Calculated properties

Task: estimate the DFT-PBEsol result for orthorhombic perovskite barium metaplumbate (started as C2/m).
Answer: E − E(Imma) 0.00 meV atom⁻¹

Q: What does LDA (VWN) give for rhombohedral perovskite LAO (remark: doubtful: it includes the strain energy of another functional's geometry)?
A: The E − E(Imma) is -0.04 meV atom⁻¹.

Task: estimate the DFT-PBEsol result for B2 TaW (remark: doubtful: it includes the strain energy of another functional's geometry).
Answer: E − E(Imma) 3.58 meV atom⁻¹

Task: estimate the optB88-vdW result for CuIn (#166) (remark: doubtful: it includes the strain energy of another functional's geometry).
Answer: E − E(Imma) 54.78 meV atom⁻¹